compound & space group & system & theory & avg. surface energy γ$_{s}$ [J/m²] & directionally averaged mean tensile surface stress f [N/m] \\
\hline
Al4 Mn1 & Cm & (001) facet, terminated by 2 Al, with Al beneath and, on the other side, terminated by 2 Al, with 2 Al and Mn beneath & r²SCAN & 1.46 & 1.2 \\